First-principles data

| formula | symmetry | case | experiment | theory | remark | result |
|---|---|---|---|---|---|---|
| LiCuCO3 | P21/c, monoclinic | native copper interstitial (Cu_i) | - | r2SCAN with HSE06 band edges | further charges may be stable | transition level above valence band (+1/-1) 1.80 eV; transition level below conduction band (+1/-1) 1.76 eV |
| GeTe0.622Se0.378 | R3m | random alloy | - | HSE06 | - | calculated band gap 0.8 eV |
| Ca6Al7O16 | I-43d, cubic | (211) slab, terminated by O over CaO, O and Ca | Ca6Al7O16 (C12A7 electride, I-43d): work function 2.4 eV | r²SCAN | - | work function 3.2 eV |
| AgCuIn2S4 | I-4 | (101) surface, ending in S over In, from the bulk band edges | - | HSE06 | - | ionization potential 6.1 eV |
| GaOF | Pmmn, orthorhombic | - | - | r2SCAN+rVV10 | - | exfoliation energy 24.9 meV/Å²; exfoliation energy 47 meV/atom; layer ionisation energy 8.52 eV; layer electron affinity 4.11 eV; layer thickness between outermost nuclei 4.21 Å |
| RbAgSe4 | P212121, orthorhombic | rubidium vacancy defect (VRb), in the growth environment that most promotes this defect | - | r2SCAN+rVV10 with HSE06 band edges | further charges may be stable | formation energy with Fermi level at valence band top (charge 0) 1.46 eV; formation energy with Fermi level at valence band top (charge -1) 1.58 eV |
| MgZnPtO4 | Imma, orthorhombic | (110) slab, terminated by a half layer of Zn over 2 O | - | r²SCAN | - | filled surface states above valence top 0.29 eV; empty surface states below conduction bottom 0.64 eV; tensile surface stress averaged over directions 0.4 N/m |
| BiGe4Te5 | Immm, orthorhombic | (013) slab, terminated by a half layer of Te over Ge | - | r2SCAN+rVV10 | - | work function 4.4 eV |